SiB3O6 (C2) / DFT-PBE / formation energy -2.35 eV/atom
Sr2RhTaO6 (P21/c) / DFT-PBE / formation energy -2.46 eV/atom
Cs2Ba3GeCl4 (Cmmm) / HSEsol / formation energy -1.74 eV/atom
Mn2TiRuO6 (P-1) / r2SCAN+U / formation energy -2.18 eV/atom
TlCl3 (C2/m) / r2SCAN+rVV10 / formation energy -0.94 eV/atom [measured: formation enthalpy = -0.8164 eV/atom (monoclinic, 298 K)]
BiPtSe (P213) / DFT-PBEsol / formation energy -0.36 eV/atom
BiSbTe2Se (R-3m) / r2SCAN+D4 / formation energy -0.24 eV/atom
Pa3Sb4 (I-43d) / DFT-r2SCAN / formation energy -0.66 eV/atom
La2WN2 (P4/nmm) / DFT-r2SCAN / formation energy -1.07 eV/atom
Mn2PN3 (Cmc21) / r2SCAN+rVV10 / formation energy -0.73 eV/atom
LaAuSn (P-6m2), without spin polarization / DFT-r2SCAN / formation energy -0.91 eV/atom
Sr3FeO5 (P4/mmm) / DFT-r2SCAN / formation energy -2.62 eV/atom
CrVCl4 (C2/c) / r2SCAN+U+rVV10 / formation energy -1.43 eV/atom
NaOH (P212121) / DFT-PBE / formation energy -1.30 eV/atom [measured: NaOH (rhombic, Cmcm): formation enthalpy = -425 kJ/mol (298 K)]
3R-TaSe2 (R3m) / rev-vdW-DF2 / formation energy -0.81 eV/atom
Ca3LaBi3 (R3c) / r2SCAN+rVV10 / formation energy -1.15 eV/atom
K3Br3F10 (Cmmm) / DFT-PBE / formation energy -1.68 eV/atom
ZnFeRhO4 (Imma) / r2SCAN+U / formation energy -1.48 eV/atom
PbBeO3 (R-3c) / DFT-r2SCAN / formation energy -1.67 eV/atom
C3H2N2Cl12 (P1) / r2SCAN+D4 / formation energy -0.20 eV/atom
SbBO4 (I-4) / DFT-r2SCAN / formation energy -1.74 eV/atom
LaYS2 (R-3m) / DFT-PBE / formation energy -2.11 eV/atom
CsAlPoTe (Fmmm) / HSEsol / formation energy -0.83 eV/atom
TiNbVSn (Pmmm) / DFT-PBE / formation energy -0.13 eV/atom
Cu3(AsO4)2 (P-1) / DFT-r2SCAN / formation energy -1.08 eV/atom [measured: Cu3(AsO4)2 (P21/c): formation enthalpy = -1522.6 kJ/mol (298 K)]
Ac2FeCrO6 (R-3) / r2SCAN+U / formation energy -3.01 eV/atom
CrRuIrO6 (P42nm) / DFT-r2SCAN / formation energy -1.45 eV/atom
MgBeI4 (P-42c) / r2SCAN+rVV10 / formation energy -0.89 eV/atom
Ra2AgO4 (I4/mmm) / DFT-PBEsol / formation energy -1.56 eV/atom
LiVO2 (Cmcm) / r2SCAN+U / formation energy -2.44 eV/atom
NaCrTiO4 (P2/m) / DFT (LDA) / formation energy -2.64 eV/atom
TiCrAs (P-62m) / DFT-r2SCAN / formation energy -0.62 eV/atom